DFT results

crystal  system  method  remark  film thickness from the topmost atom of the uncoated substrate to the topmost atom of the monolayer, ignoring hydrogen [angstrom]
bare tetragonal SrTiO3(001), SrO-ended  ordered monolayer of the sulfonic acid C8H18O3S (R-SO3H → RSO3* + H*, R = octyl, H* on a surface anion), 3.3 molecules per nm², 1 per cell  rev-vdW-DF2  this kind of calculation missed its lab check  9.4
clean Ni(111) single-crystal surface  ordered monolayer of the phosphonic acid C11H25O4P (R-PO(OH)2 → RPO3H* + ½ H2, R = 11-hydroxyundecyl), 3.21 molecules per square nanometre, with 1 in the computational cell  rev-vdW-DF2  this kind of calculation missed its lab check  11.2